Simulation summary

## vapor-phase elimination of atomic F from C2F5CH2OH to give CF3CFCH2OH, parent molecule: 2,2,3,3,3-pentafluoro-1-propanol
PBE0-D3(BJ)//ωB97X-D3(BJ) results
remark: not checked against measurements
dissociation energy at 0 K: 4.86 eV

## gas-phase dissociation BH2(vinyl) → BH(vinyl) + H
PBE0-D3(BJ)//ωB97X-D3(BJ) results
remark: not checked against measurements
dissociation energy at 0 K: 4.15 eV